Computed values

Q: What does r²SCAN give for the Rh₃Ga₅ (001) surface (P-1) (outermost layer Ga, subsurface Rh)?
A: The tensile surface stress averaged over directions is 2.5 N/m.

Q: What does r2SCAN+U give for the GaMoF₆ (01-12) surface (R-3) (outermost layer F, subsurface 2 F)?
A: The moment within spheres of topmost atoms (Mo) is 1.52 μB.

Task: estimate the r2SCAN with HSE06 band edges result for an Al antisite on the Ta site (AlTa) in CaAlTaO₅ (C2/c).
Answer: transition level above valence band (-1/-2) 1.98 eV and transition level below conduction band (-1/-2) 3.56 eV

Task: estimate the r²SCAN result for the Ag₆ZrF₁₂ (10-11) surface (R-3) (outermost layer F, subsurface AgF).
Answer: tensile surface stress averaged over directions -0.2 N/m